Computed values

## cubic platinum cobalt silicide (PtCoSi) (space group F-43m)
SevenNet-0 (machine-learned potential) results
volume per atom: 14.1 Å^3/atom

## monoclinic ordered Si0.125Ge0.875 (space group Cm), biaxial ε_∥ = +2%, (010) plane
GGA-PBE results
volume per atom: 24.2 Å^3/atom

## hexagonal AgBSi (space group P63/mmc)
DFT-LDA results
volume per atom: 13.5 Å^3/atom

## hexagonal lithium borocarbide (space group P63/mmc)
MACE-MPA-0 (machine-learned potential) results
volume per atom: 7.7 Å^3/atom

## trigonal Cd4Hg2S3Se3 (space group P-3m1)
MACE-MPA-0 (machine-learned potential) results
volume per atom: 22.6 Å^3/atom

## monoclinic Zn3Sb2O8 (space group P21/c)
GGA-PBEsol results
volume per atom: 13.4 Å^3/atom

## monoclinic ordered In0.5Ga0.5P0.5Sb0.25As0.25 (space group Cm)
r²SCAN results
volume per atom: 25.6 Å^3/atom

## tetragonal strontium lanthanum copper oxide (SrLaCuO4) (space group I4mm)
r²SCAN results
volume per atom: 13.1 Å^3/atom

## trigonal gallium aluminum antimonide (GaAl2Sb3) (space group P3m1), at a pressure of 4 GPa
GGA-PBEsol results
volume per atom: 27.3 Å^3/atom

## hexagonal manganese tungsten phosphide (MnWP2) (space group P-6m2), at a pressure of 3 GPa
GGA-PBEsol results
volume per atom: 13.0 Å^3/atom

## orthorhombic GaB3N2P2 (space group Amm2)
GGA-PBEsol results
volume per atom: 10.3 Å^3/atom

## Sn3As4 (space group P63/m)
r²SCAN results
volume per atom: 32.9 Å^3/atom